| Crystal | Case | Functional | Remark | ΔE vs. AbC AcB stacking [meV per unit cell] | Interlayer distance between facing atomic planes [Å] |
|---|---|---|---|---|---|
| antiparallel bilayer of CdI2-type ZnBr2 on HfSe2 with AbC BaC stacking | sites lettered from the bottom, anions in capitals, strained to a common lattice | optB86b-vdW | not checked against measurements; sensitive to the choice of valence shells | 9.08 | 3.228 |
| ZrSSe over PtSe2 (S, Zr and Se planes from the bottom up) at the AbC AcB/AbC BaC midpoint stacking | sites lettered from the bottom, anions in capitals, strained to a common lattice | optB86b-vdW | not checked against measurements; sensitive to the choice of valence shells | 5.46 | 3.102 |